Computed values

When the reaction H* + H* → H2(g) (recombinative desorption) at two bonded surface atoms (Ga-H and As-H) on otherwise clean GaAs(111)A-2×2 (1.66 nm² surface cell) is calculated with transition-state theory on rev-vdW-DF2//r2SCAN+rVV10 (remark: r2SCAN+rVV10 missed its lab check on barriers; a higher saddle may lie on the way), the log10[k(400 °C)/s⁻¹] is 4.9, the log10[k(550 °C)/s⁻¹] is 6.4 and the log10[k(700 °C)/s⁻¹] is 7.5.
We ran transition-state theory on rev-vdW-DF2//r2SCAN+rVV10 on the reaction AsH3(g) → AsH2* + H* (dissociative adsorption) at the two atoms of one dimer (bare Ge and bare Ge) on clean Ge-terminated Si(001)-(2×1) (three Ge layers) (2.36 nm² surface cell) (remark: r2SCAN+rVV10 missed its lab check on barriers) and found that its log₁₀ of the first-order rate constant for reaction from the adsorbed state, in s⁻¹, at 800 °C is 9.0 and its log₁₀ of the first-order rate constant for reaction from the adsorbed state, in s⁻¹, at 1000 °C is 9.5.
When the reaction Si3H8(g) + H* → SiH3* + Si2H6(g) (exchange with a surface group; the molecule's Si atom gives one of its own H atoms to the leaving group, and takes the surface's) at a surface Si atom on Si(110):H (1.25 nm² surface cell) is calculated with transition-state theory on ωB97M-V//r2SCAN+rVV10 with a CCSD(T) cluster correction (remark: not checked against measurements), the log₁₀ of the first-order rate constant for reaction from the adsorbed state, in s⁻¹, at 800 °C is 3.4 and the log₁₀ of the first-order rate constant for reaction from the adsorbed state, in s⁻¹, at 1000 °C is 4.8.
We ran transition-state theory on rev-vdW-DF2//r2SCAN+rVV10 on the reaction Al-O-H* + HfCl4 → Al-O-HfCl3* + HCl (next cycle's ligand exchange; following O-H* + AlMe3 → O-AlMe2* + CH4 and then O-AlMe2* + H2O → O-AlMe(OH)* + CH4 and then O-AlMe(OH)* + H2O → O-Al(OH)2* + CH4; the grafted Al is bonded to one O and one OH of the surface) on α-cristobalite SiO2(101) with 4.9 single silanols per nm² (1.63 nm² cell) (remark: r2SCAN+rVV10 missed its lab check on barriers; the products lie above the transition state) and found that its log₁₀ of the first-order rate constant for reaction from the adsorbed state, in s⁻¹, at 100 °C is 0.9, its log₁₀ of the first-order rate constant for reaction from the adsorbed state, in s⁻¹, at 200 °C is 3.5, its log₁₀ of the first-order rate constant for reaction from the adsorbed state, in s⁻¹, at 300 °C is 5.3 and its log₁₀ of the first-order rate constant for reaction from the adsorbed state, in s⁻¹, at 400 °C is 6.5.
When the reaction SiH2* → SiH* + H* (decomposition of an adsorbed fragment; the group's H moves to a surface Ge atom that is two bonds from its site) bridging the two atoms of one dimer (Ge and Ge) on otherwise clean Ge(001)-2×1, strained by −3.0% in its plane (2.41 nm² cell) is calculated with transition-state theory on RPBE//r2SCAN+rVV10 (remark: r2SCAN+rVV10 missed its lab check on barriers; the surface rearranged as it relaxed), the log10[k(300 °C)/s⁻¹] is 1.2, the log10[k(400 °C)/s⁻¹] is 2.9 and the log10[k(500 °C)/s⁻¹] is 4.2.
When the etch step (*N)2(*NH)SiF + HF(g) + HF(g) → (*N)(*NH)SiF2 + *NH + HF(g) (HF breaking the Si-N back bond (to *N), with a second HF as the proton's relay) on β-Si3N4(0001) with 6.0 OH and 6.0 NH per nm² (1.50 nm² cell) is calculated with transition-state theory on r2SCAN+rVV10 (remark: this method missed its lab check on barriers; the surface is metastable, as it has a lower form), the base-10 logarithm of the first-order rate constant in s⁻¹ for reaction of the adsorbed reactant at 25 °C is -5.1, the base-10 logarithm of the first-order rate constant in s⁻¹ for reaction of the adsorbed reactant at 250 °C is 2.2 and the base-10 logarithm of the first-order rate constant in s⁻¹ for reaction of the adsorbed reactant at 600 °C is 6.0.
When the etch step *RuO + *O → RuO2(g) (the Ru is an adatom, and takes O from the terrace) on (0001) surface of ruthenium carrying 1.0 O per nm² on the terrace (1.01 nm² surface cell) is calculated with transition-state theory on RPBE//r2SCAN+rVV10 (remark: not checked against measurements; a higher saddle may lie on the way; a structure isn't fully relaxed; its electronic state is in doubt; the products lie above the transition state; the saddle may be that of another motion), the lg(k/s⁻¹) for passage over the barrier at 25 °C is 5.5, the lg(k/s⁻¹) for passage over the barrier at 250 °C is 9.1 and the lg(k/s⁻¹) for passage over the barrier at 600 °C is 11.0.
When the reaction O-H* + AlEt3 → O-AlEt2* + C2H6 (first ligand exchange) on hydroxylated m-ZrO$_2$(001), OH_br density = 7.5 nm⁻² (br = bridging) (1.07 nm² surface cell) is calculated with transition-state theory on rev-vdW-DF2//r2SCAN+rVV10 (remark: r2SCAN+rVV10 missed its lab check on barriers), the log₁₀ of the first-order rate constant for reaction from the adsorbed state, in s⁻¹, at 100 °C is 10.7, the log₁₀ of the first-order rate constant for reaction from the adsorbed state, in s⁻¹, at 200 °C is 11.1, the log₁₀ of the first-order rate constant for reaction from the adsorbed state, in s⁻¹, at 300 °C is 11.3 and the log₁₀ of the first-order rate constant for reaction from the adsorbed state, in s⁻¹, at 400 °C is 11.5.
When the reaction O-MoCl4* + H2O → O-MoCl3(OH)* + HCl (co-reactant's ligand exchange; following O-H* + MoCl5 → O-MoCl4* + HCl; the grafted Mo is bonded to one O of the surface) on OH-terminated α-Al$_2$O$_3$(0001) with a bridging-OH coverage of 15.3 per nm² (1.37 nm² surface cell) is calculated with transition-state theory on HSE06-D3(BJ)//r2SCAN+rVV10 (remark: r2SCAN+rVV10 missed its lab check on barriers; the products lie above the transition state), the log₁₀ of the first-order rate constant for reaction from the adsorbed state, in s⁻¹, at 300 °C is 4.7 and the log₁₀ of the first-order rate constant for reaction from the adsorbed state, in s⁻¹, at 400 °C is 5.8.
When the reaction C5H5* + H* → CpH (ligand's removal by adsorbed hydrogen; following CpH → C5H5* + H*) on uncovered Mo(110) surface (1.12 nm² surface cell) is calculated with transition-state theory on r2SCAN+rVV10 (remark: not checked against measurements; the products lie above the transition state), the log10[k(100 °C)/s⁻¹] is 0.0, the log10[k(200 °C)/s⁻¹] is 2.8, the log10[k(300 °C)/s⁻¹] is 4.7 and the log10[k(400 °C)/s⁻¹] is 6.0.
When the reaction BH3(g) → BH2* + H* (dissociative adsorption) at the two atoms of one dimer (bare Si and bare Si) on clean 2×1-reconstructed Si(001) surface with one C impurity just beneath the reaction site (2.36 nm² surface cell) is calculated with transition-state theory on RPBE//r2SCAN+rVV10 (remark: r2SCAN+rVV10 missed its lab check on barriers), the log₁₀ of the first-order rate constant for reaction from the adsorbed state, in s⁻¹, at 400 °C is 11.8, the log₁₀ of the first-order rate constant for reaction from the adsorbed state, in s⁻¹, at 600 °C is 12.0, the log₁₀ of the first-order rate constant for reaction from the adsorbed state, in s⁻¹, at 800 °C is 12.2 and the log₁₀ of the first-order rate constant for reaction from the adsorbed state, in s⁻¹, at 1000 °C is 12.3.
When the reaction O-H* + Hf(NMe2)4 → O-Hf(NMe2)3* + HNMe2 (first ligand exchange) on hydroxylated MgO(111), with 13.1 bridging OH per nm² (0.91 nm² cell) is calculated with transition-state theory on r2SCAN+rVV10 (remark: this method missed its lab check on barriers; crowded by its periodic images), the log₁₀ of the first-order rate constant for reaction from the adsorbed state, in s⁻¹, at 100 °C is 9.0, the log₁₀ of the first-order rate constant for reaction from the adsorbed state, in s⁻¹, at 200 °C is 9.7, the log₁₀ of the first-order rate constant for reaction from the adsorbed state, in s⁻¹, at 300 °C is 10.1 and the log₁₀ of the first-order rate constant for reaction from the adsorbed state, in s⁻¹, at 400 °C is 10.4.